Computed values

Compound & Symmetry & System & experiment & Theory & Remark & Result \\
\hline
CuPt-ordered In$_{0.5}$Al$_{0.5}$P & - & Ge incorporated on the P sublattice (GeP) (next to 1 Al and 3 In), -2.4% biaxial strain in the (0001) plane (cubic {111}), 25% Ge substitution & - & PBEsol & - & lattice constant a 3.913 Å; lattice constant c 20.70 Å; mean distance from the doped site to its 4 nearest neighbours 2.598 Å; change in volume per atom 3.759 % \\
MoVS4 & P-6m2 & As substituting for S (next to 3 Mo), 6.25% As & - & PBE+D3(BJ) & - & lattice constant a 3.156 Å; lattice constant c 11.64 Å; mean distance from the doped site to its 3 nearest neighbours 2.544 Å; change in volume per atom -0.625 % \\
TiTaAl$_{6}$ & No. 65 & Zr incorporated on the Ti sublattice (ZrTi), 1 out of 4 & - & PBEsol & - & lattice constant a 5.419 Å; lattice constant b 8.600 Å; lattice constant c 5.420 Å; mean distance from the doped site to its 12 nearest neighbours 2.857 Å; change in volume per atom 1.248 % \\
FeCo2Ni & R3m & - & - & PBE & - & lattice constant a 2.491 Å; lattice constant c 24.68 Å; density 8.730 g/cm³; mean distance to the nearest neighbour 2.472 Å; mean distance from Co to its 12 nearest neighbours 2.492 Å \\
ordered Zr$_{0.5}$Ti$_{0.5}$N & No. 123 & - & - & PBEsol & - & lattice constant a 3.120 Å; lattice constant c 4.400 Å; density 6.479 g/cm³; mean distance to the nearest neighbour 2.200 Å; shortest distance between two atoms 2.200 Å \\
Zr$_{4}$Co$_{7}$Si$_{6}$ & No. 229 & Hf incorporated on the Zr sublattice (HfZr), 1 out of 8 & - & r²SCAN & - & lattice constant a 7.686 Å; mean distance from the doped site to its 12 nearest neighbours 2.739 Å; change in volume per atom -0.282 % \\
2H-CuGaO$_{2}$ & - & - & - & PBEsol & - & lattice constant a 2.974 Å; lattice constant c 11.43 Å \\
LaYNb2O8 & C2 & Ti substituting for Nb (site 2 of 2), 1 in 4 & - & LDA & - & lattice constant a 7.010 Å; lattice constant b 10.98 Å; lattice constant c 5.038 Å; mean distance from the doped site to its 4 nearest neighbours 1.856 Å; change in volume per atom -0.868 % \\
Co2Al & P-3m1 & - & - & PBEsol & - & lattice constant a 3.963 Å; lattice constant c 4.878 Å \\
RuPd$_{4}$AlI$_{2}$ & No. 139 & - & - & PBE+D3(BJ) & - & lattice constant a 3.904 Å; lattice constant c 20.61 Å; density 8.536 g/cm³; mean distance to the nearest neighbour 2.707 Å; mean spacing of the layers 10.31 Å \\
hexagonal ZnTe & No. 186 & - & a = 4.31, c = 7.09 Å (hexagonal high-temperature form, high-temperature form, above 430 C); ZnTe (zincblende, F-43m): density = 5.7 g/cm³ & LDA & - & lattice constant a 4.234 Å; lattice constant c 6.978 Å; density 5.915 g/cm³; mean distance to the nearest neighbour 2.600 Å; shortest distance between two atoms 2.600 Å \\
kyanite (Al$_{2}$SiO$_{5}$) & - & vanadium incorporated on the Si sublattice (site 2 of 2), 1 out of 4 & - & r²SCAN & - & lattice constant a 5.586 Å; lattice constant b 7.170 Å; lattice constant c 7.916 Å; mean distance from the doped site to its 4 nearest neighbours 1.780 Å; change in volume per atom 2.048 % \\
Mo$_{3}$TlTe$_{3}$ & No. 176 & - & a = 9.441 Å & PBEsol & - & lattice constant a 9.431 Å; lattice constant c 4.553 Å; density 8.286 g/cm³; mean distance to the nearest neighbour 2.837 Å; shortest distance between two atoms 2.629 Å \\
HfPt$_{2}$S$_{6}$ & No. 162 & - & - & r²SCAN+D3(BJ) & - & lattice constant a 6.050 Å; lattice constant c 5.889 Å; density 6.769 g/cm³; mean distance to the nearest neighbour 2.416 Å; mean spacing of the layers 5.888 Å \\
Nb$_{3}$MoS$_{4}$Se$_{4}$ & No. 6 & - & - & PBE+D3(BJ) & - & lattice constant a 5.775 Å; lattice constant b 3.329 Å; lattice constant c 12.25 Å \\
C15 NbCo$_{2}$ & No. 227 & Zr incorporated on the Nb sublattice (ZrNb), 1 out of 8 & - & PBE & - & lattice constant a 6.755 Å; mean distance from the doped site to its 16 nearest neighbours 2.865 Å; change in volume per atom 1.099 % \\
GeSb$_{2}$Se$_{2}$Te$_{2}$ & No. 160 & - & - & rev-vdW-DF2 & - & lattice constant a 4.160 Å; lattice constant c 39.98 Å \\
TiMoTe$_{4}$ & No. 187 & - & - & rev-vdW-DF2 & - & lattice constant a 3.638 Å; lattice constant c 13.76 Å \\
SiO2 & - & (100) film, about 8 Å thick & - & PBE & - & lattice constant a 2.693 Å; lattice constant b 4.234 Å; mean distance to the nearest neighbour 1.744 Å; height between the outermost atoms 8.153 Å \\
Sc$_{3}$AlIn$_{2}$N$_{6}$ & No. 8 & - & - & r²SCAN & - & lattice constant a 16.43 Å; lattice constant b 3.192 Å; lattice constant c 5.522 Å; β of the conventional cell 109.6 ° \\
GaSc$_{2}$N$_{3}$ & No. 164 & - & - & PBE & - & lattice constant a 3.156 Å; lattice constant c 7.575 Å; density 5.124 g/cm³; mean distance to the nearest neighbour 2.206 Å; shortest distance between two atoms 2.181 Å \\
ordered Al$_{0.25}$Ga$_{0.75}$N & No. 8 & - & - & PBEsol & - & lattice constant a 11.65 Å; lattice constant b 3.164 Å; lattice constant c 5.476 Å; density 5.446 g/cm³; mean distance to the nearest neighbour 1.919 Å; β of the conventional cell 118.0 ° \\
Bi$_{2}$O$_{2}$S & No. 139 & - & - & PBEsol & - & lattice constant a 3.819 Å; lattice constant c 11.91 Å \\
AgTlTe & Pnma & Bi substituting for Te, 1 in 8 & - & r²SCAN & - & lattice constant a 8.856 Å; lattice constant b 4.884 Å; lattice constant c 7.903 Å; mean distance from the doped site to its 4 nearest neighbours 2.909 Å; change in volume per atom -0.055 % \\
HfCr$_{3}$N$_{4}$ & No. 221 & - & - & PBEsol & not the ground state & lattice constant a 4.251 Å \\
WMoS2Se2 & Pm & - & - & PBE+D3(BJ) & - & lattice constant a 5.568 Å; lattice constant b 3.217 Å; lattice constant c 12.57 Å \\
PtS$_{2}$ & - & ultrathin sheet & - & PBE & - & lattice constant a 3.575 Å; mean distance to the nearest neighbour 2.402 Å; height between the outermost atoms 2.457 Å; mean distance from Pt to its 6 nearest neighbours 2.402 Å \\
HfSnS4 & P-3m1 & - & - & rev-vdW-DF2 & - & lattice constant a 3.648 Å; lattice constant c 11.72 Å \\
ordered WSi$_{0.5}$Ge$_{0.5}$ & No. 25 & - & - & PBE & - & lattice constant a 3.179 Å; lattice constant b 3.554 Å; lattice constant c 5.524 Å \\
TiSnS$_{3}$Se & No. 156 & - & - & PBE+D3(BJ) & - & lattice constant a 3.554 Å; lattice constant c 11.53 Å \\
ordered CdS$_{0.5}$Se$_{0.5}$ & No. 156 & - & - & r²SCAN & - & lattice constant a 4.248 Å; lattice constant c 20.84 Å \\
In2NSb & P-4m2 & As substituting for N, 1 in 8 & - & PBEsol & - & lattice constant a 3.988 Å; lattice constant c 6.161 Å; mean distance from the doped site to its 4 nearest neighbours 2.703 Å; change in volume per atom 3.598 % \\